DFT results

Task: estimate the DFT (PBE) result for Ag3TeBr [Cc].
Answer: density 6.61 g/cm³, energy above competing phases 34 meV/atom and cohesive energy 2.42 eV/atom